Computed values

La2Pt5Zn5 (space group Pmmm), cobalt-for-platinum substitution (next to 6 Zn), site fraction 1/10
functional: mTASK
density of states within about 0.4 eV of the Fermi energy: 0.432 states/eV per atom

ScIrCoIn (space group F-43m)
functional: GGA-PBEsol
density of states within about 0.4 eV of the Fermi energy: 0.443 states/eV per atom

TiNiAl2, thin (001)-oriented layer, thickness: approx. 12 Å, indexing: ordered cell, substitution: Ge for outermost Al
functional: HSE
theoretical electronic band gap: 0.00 eV

BeZnS2 (space group Pna21), copper-for-zinc substitution, site fraction 1/8
functional: r²SCAN+D3(BJ)
theoretical largest eigenvalue gap in the neighborhood of the Fermi level: 3.530 eV
theoretical occupied-unoccupied gap: 0.000 eV

Ru3Co2NiCu2 (space group C222), platinum-for-ruthenium substitution (next to 4 Co, 4 Cu and 4 Ru), site fraction 1/12
functional: GGA-PBEsol
remark: doubtful
lattice parameter a: 5.089 angstrom
lattice parameter b: 7.292 angstrom
lattice parameter c: 5.095 angstrom
doped-site bond distance d_avg, averaged over the 12 nearest neighbours: 2.584 angstrom
relative change in volume per atom: 0.473 %

Sr2AsI, thin (11-20)-oriented layer, thickness: approx. 9 Å, indexing: ordered cell, substitution: N for outermost As
functional: rev-vdW-DF2
theoretical electronic band gap: 0.92 eV

RbAlPH (space group P63mc), (11-20) surface, slab thickness = 9.9 Å
functional: GGA-PBEsol
surface energy σ: 0.53 J m⁻²

Cd2Zn4SeTe5 (space group P1), neutral tellurium vacancy (site 5 of 5), 24-atom cell, chemical potentials of the pure elements
functional: r²SCAN+SOC
remark: doubtful: it includes the strain energy of another functional's geometry
defect formation energy: 2.78 eV